Compound, Space group, Functional, Theoretical onset above band gap [eV], Onset of direct absorption at 10 per μm [eV], Direct absorption at 589 nm [per μm], Efficiency of an ideal solar cell 0.5 μm thick by direct absorption [%]
Ca₃Ce₂TiAs₆, C2/m, r2SCAN shifted to the HSE06 gap, 0.64, 1.30, 58, 9.9